Calculated properties

compound; symmetry; theory; result
CrCoCuO4; No. 91; r2SCAN+U; "effective density of valence states at 300 K 1.2e+20 per cm³; distance to the next valence band of its spin 0.00 eV; distance to the valence top of the other spin 0.40 eV"
V2CrKO7; No. 13; r2SCAN+U; "effective density of valence states at 300 K 1.4e+21 per cm³; distance to the next valence band of its spin 0.00 eV; distance to the valence top of the other spin 1.10 eV"
VCs3Cl6; No. 14; r2SCAN+U+rVV10; "effective density of valence states at 300 K 1.1e+21 per cm³; distance to the next valence band of its spin 0.00 eV; distance to the valence top of the other spin 0.93 eV"
Pu3BaK2O12; No. 2; r2SCAN meta-GGA; "effective density of valence states at 300 K 8.3e+20 per cm³; distance to the next valence band of its spin 0.39 eV; distance to the valence top of the other spin 0.53 eV"
KTlPuBr6; P-31c; r2SCAN+rVV10; "effective density of valence states at 300 K 2.3e+19 per cm³; distance to the next valence band of its spin 0.07 eV; distance to the valence top of the other spin 0.02 eV"
NpTlBr6; No. 148; r2SCAN+rVV10; "effective density of valence states at 300 K 2.6e+19 per cm³; distance to the next valence band of its spin 0.56 eV; distance to the valence top of the other spin 0.38 eV"
LaAl4Cm3O12; No. 155; r2SCAN meta-GGA; "effective density of valence states at 300 K 1.9e+20 per cm³; distance to the next valence band of its spin 0.00 eV; distance to the valence top of the other spin 0.03 eV"
KLiPu2S4; Cmcm; r2SCAN meta-GGA; "effective density of valence states at 300 K 8.4e+18 per cm³; distance to the next valence band of its spin 0.24 eV; distance to the valence top of the other spin 1.85 eV"
clinopyroxene CrNaGe2O6; -; r2SCAN+U; "effective density of valence states at 300 K 3.3e+20 per cm³; distance to the next valence band of its spin 0.02 eV; distance to the valence top of the other spin 0.94 eV"
YbNaAs2O7; No. 5; r2SCAN meta-GGA; "effective density of valence states at 300 K 5.6e+20 per cm³; distance to the next valence band of its spin 0.02 eV; distance to the valence top of the other spin 0.56 eV"
MnAg2F6; No. 136; r2SCAN+U; "effective density of valence states at 300 K 2.1e+21 per cm³; distance to the next valence band of its spin 0.00 eV; distance to the valence top of the other spin 0.05 eV"
Ce3Na2Br8; No. 1; r2SCAN+U; "effective density of valence states at 300 K 3e+20 per cm³; distance to the next valence band of its spin 0.10 eV"